Computed values

A free-standing 2D crystal of BAs (boron monoarsenide) [P3m1] (2 layers) was studied in PW91 (remark: doubtful), where its electron affinity (EA) equals 4.3 eV.